Simulation summary

Q: What does HSE06 give for F_S in free-standing monolayer penta-PdS2 (remark: such sites, shapes and spins missed their lab check)?
A: The spin magnetic moment per supercell, charge state +1 is 0.0 μ_B, the separation between the F atom and its closest neighbour, S, for q = +1 is 1.76 angstrom, the Bader charge of the F atom in charge state +1 is -0.65 e, the spin magnetic moment per supercell, charge state 0 is 1 μ_B, the separation between the F atom and its closest neighbour, Pd, for q = 0 is 2.09 angstrom and the Bader charge of the F atom in charge state 0 is -0.68 e.